Calculated properties

Na-for-Zn substitution at the (213̄0) 180° domain wall of wurtzite-structure ZnO, IDB* structure, kink-kink separation 2.5 cells, kink-mediated wall motion using the existing kinks, defect charge state q = -1, areal density 1/(89 Å²) on the wall; r2SCAN+rVV10; shortest bond of Na (at its best place at the wall) 2.16 Å; Bader charge of Na (at its best place at the wall) 0.85 e; shortest bond of Na (in its preferred domain) 2.17 Å; Bader charge of Na (in its preferred domain) 0.85 e